First-principles data

Calculations on Ca4AsCl5 [C2/m] with r²SCANh yield a static relative permittivity of 7.0.
As measured, SrSiO3 (C2/c) has a static permittivity of 7 (approximate value). With r²SCAN, we obtain for pseudowollastonite-type strontium metasilicate a static relative permittivity of 7.2.